First-principles data

When PbScSe2 in P4/mmm, No. 123 is calculated with LAK (remark: doubtful: it includes the strain energy of another functional's geometry), the energy of mixing from ScSe and PbSe in the Fm-3m structure is 232.9 meV/atom.

When AlCu2Ni in F-43m, No. 216 is calculated with DFT-PBE, the energy of formation is -0.3 eV per atom.